1. CuAgO₂ (C2/m): DFT-r2SCAN density ρ 7.03 g/cc, energy relative to competing phases 28 meV per atom, cohesive energy 3.59 eV atom⁻¹
2. BaB₄O₇ (C2): DFT-PBE density ρ 4.44 g/cc, cohesive energy 6.64 eV atom⁻¹; vs experiment: BaB4O7 (monoclinic, P21/c): density = 3.57 g/cm³ (single crystal)
3. CsSrI3 (Cmcm): DFT-PBE density ρ 3.98 g/cc, energy relative to competing phases -15 meV per atom, cohesive energy 2.94 eV atom⁻¹; vs experiment: CsSrI3 (Cmcm): density = 4.25 g/cm³ (single crystal, Eu-doped)
4. ReMgLa₂O₆ (P2₁/c): DFT-r2SCAN density ρ 7.69 g/cc, energy relative to competing phases 59 meV per atom, cohesive energy 6.41 eV atom⁻¹
5. Al₂CuNi (Fm-3m): DFT-r2SCAN density ρ 5.97 g/cc, energy relative to competing phases 24 meV per atom, cohesive energy 4.40 eV atom⁻¹, density of states at the Fermi energy 0.22 per eV per atom
6. NiSrO₂ (Cmcm): r2SCAN+U density ρ 5.36 g/cc, energy relative to competing phases 128 meV per atom
7. Ag₂Na₂SiS₄ (Fddd): r2SCAN+rVV10 density ρ 3.57 g/cc, energy relative to competing phases 34 meV per atom, cohesive energy 3.66 eV atom⁻¹
8. NaPS₃ (C222₁): DFT-r2SCAN density ρ 2.08 g/cc, energy relative to competing phases 10 meV per atom, cohesive energy 3.35 eV atom⁻¹